Simulation summary

* InMoNb6 in Pm-3: DFT (r2SCAN) (remark: metallic, and in good metals electrons carry most of the heat) electronic thermal conductivity by Wiedemann Franz at 300 K 13 W/(m K), bulk over shear modulus 2.73, longitudinal sound speed 5.54 km/s, transverse sound speed 2.75 km/s, mean sound speed 3.08 km/s, Debye temperature 350 K, minimum lattice thermal conductivity 0.89 W/(m K)
* OsRb4O4 in I4/m: r²SCAN shifted to the HSE06 gap refractive index at 589 nm (across c) 2.01, refractive index at 589 nm (along c) 1.84
* Ho2Ni2In in P4/mbm: DFT (r2SCAN) colour CIELAB (L*) 80, colour CIELAB (a*) 0.00, colour CIELAB (b*) 3, colour CIELAB (C*) 3
* Ta4Ga2CN in P-3m1: DFT (r2SCAN) nearest neighbours (Ta–C) 2.16 Å, nearest neighbours (Ta–N) 2.21 Å, nearest neighbours (Ta–Ga) 2.79 Å